{"compound": "S3Tl2Zr", "space_group": "#11", "system": "neutral missing Zr atom (v_Zr), calculated in a cell of 24 atoms", "method": "r²SCAN+rVV10", "mean radial shift ⟨Δr⟩ of the defect's first neighbours (negative if inward) [Å]": 0.294, "maximum atomic displacement in the host lattice [Å]": 0.849}
{"compound": "AgBiCu2F8", "space_group": "#82", "system": "neutral missing F atom (v_F) (site 1 of 2), calculated in a cell of 24 atoms", "method": "r²SCAN", "mean radial shift ⟨Δr⟩ of the defect's first neighbours (negative if inward) [Å]": 0.045, "maximum atomic displacement in the host lattice [Å]": 1.065}
{"compound": "Hf2Te6Ti", "space_group": "#148", "system": "neutral Hf-on-Ti antisite (Hf_Ti), calculated in a cell of 36 atoms", "method": "r²SCAN+D3(BJ)", "mean radial shift ⟨Δr⟩ of the defect's first neighbours (negative if inward) [Å]": 0.071, "maximum atomic displacement in the host lattice [Å]": 0.072}
{"compound": "BaCu2F2S2Sr", "space_group": "#99", "system": "neutral missing F atom (v_F), calculated in a cell of 32 atoms", "method": "r²SCAN", "mean radial shift ⟨Δr⟩ of the defect's first neighbours (negative if inward) [Å]": 0.001, "maximum atomic displacement in the host lattice [Å]": 0.034}